Simulation summary

(Li, P)-codoped w-AlN with Li on 4.17% and P on 4.17% of cation sites, fully relaxed, one Al44Li2P2N48 SQS, lowest unconstrained polarization switching pathway found for 48 f.u. by DFT (PBEsol) (remark: not checked against measurements) -> polarisation switching barrier 82.0 meV per formula unit